Cd3HgSe2S2 [Pm]; PW91 (remark: doubtful: the gap is so narrow that the bands may be inverted); hole mass (harmonic mean over directions) 0.120 m_e
Br4Nb2S3Se [Cm], two-dimensional structure, 3-layer; rVV10; ionization potential 5.6 eV
Ge2S6Si [C2]; DFT (PBEsol); mean distance from Si to its 4 nearest neighbours 2.144 Å; mean distance from Ge to its 4 nearest neighbours 2.241 Å
Ge4SSe3 [R3m]; rev-vdW-DF2; energy of mixing from GeSe and GeS in the R3m structure 4.003 meV/atom